Calculated properties

Within PBEsol on HSE06 geometries, the B-O pair (BC–OC) in 4H-silicon carbide (4H polytype, charge 0, spin 1/2, on the hexagonal site of C and the quasi-cubic site of C, about Cs symmetry, nucleus: C with 4 Si at 1.87 to 1.88 Å, 1.87 Å from the atom with the most spin) is found to have a ¹³C Fermi contact term a of 3.79 MHz, an axial component b of the carbon-13 hyperfine tensor (A∥ = a + 2b) of 3.28 MHz and a local spin population from Voronoi analysis of 0.041 electrons.